B1 In1 Sb2 (P3m1) by GGA-PBE → energy of formation 0.5 eV/atom
Al1 Ga2 N4 Sc1 (R3m), (0001) biaxial strain, ε = -0.8% by mBJ → calculated band gap 2.3 eV
Cu2 In1 Sb1 (Pmma) by MACE-MPA-0 (machine-learned potential) (remark: without LO-TO splitting) → top optical phonon 213 cm-1
CdZn5Se3Te3 (P3m1) by PET-OMAD-S+D3(BJ) (machine-learned potential) → elastic constant C44 17.58 GPa, Poisson's ratio (Hill average) 0.334, longitudinal speed of sound in a polycrystal 3.824 km/s, transverse speed of sound in a polycrystal 1.907 km/s, elastic Debye temperature 217.5 K
S8 Se2 Sn4 Ti1 (P3m1) by rev-vdW-DF2 → volume 23 Å³/atom
Ge1 O6 Si2 (C222), +3% biaxial (100) strain at constant perpendicular cell length by PBE0@PBE → calculated smallest direct gap 6.689 eV
dhcp Pd (P6_3/mmc) by GGA-PBE → lattice constant a 2.779 Å, lattice constant c 9.169 Å, density 11.53 g/cm³, mean distance to the nearest neighbour 2.779 Å, shortest distance from Pd to its first shell of neighbours 2.779 Å, longest distance from Pd to its first shell of neighbours 2.798 Å; vs lab value: Pd (Fm-3m): density = 12 g/cm³ (near STP)
trigonal Te (P3_121) by LDA → lowest optical phonon at the zone centre (negative if imaginary) 81.51 cm⁻¹
NbWSSe3 (P3m1), +3% biaxial strain in the (0001) plane, other dimensions held by GGA-PBE → density of states within about 0.2 eV of the Fermi level 0.507 states/eV per atom
Ge-IV, (110) biaxial strain, ε = +1.5% by GGA-PBE → density of states within about 0.2 eV of the Fermi level 0.208 states/eV per atom, energy relative to the unstrained cell 3.628 meV/atom, mean in-plane stress, positive in tension 1.676 GPa
Ni1 Si4 Ti3 (Pm), +2% biaxial (001) strain at constant perpendicular cell length by PET-MAD-S 1.6 (machine-learned potential) → energy relative to the unstrained cell 11.88 meV/atom, mean in-plane stress, positive in tension 6.380 GPa
K3 Nb1 O8 (I-42m), (110) biaxial strain, ε = +2% by HSE06@PBE → calculated smallest direct gap 5.278 eV